First-principles data

formula & symmetry & theory & energy of formation [eV/atom] \\
\hline
Rh2Ni4In2BC & I4/mmm & PBEsol & -0.20 \\